Simulation summary

At the DFT (LDA) level, orthorhombic Ca2MgAsBi (#36) shows a computed band gap of 0.77 eV.
According to HISS+SOC, monoclinic Au4Pd4PtBa3 (#3) has a computed band gap of 0.00 eV.
At the DFT (LDA) level, a (11-20)-oriented rhombohedral HfMgAs2 surface (#166) (film thickness 9.5 Å) shows a computed band gap of 0.00 eV.
At the DFT (LDA) level, Ba3AsPO2Se6 (P3m1) shows a computed band gap of 0.49 eV.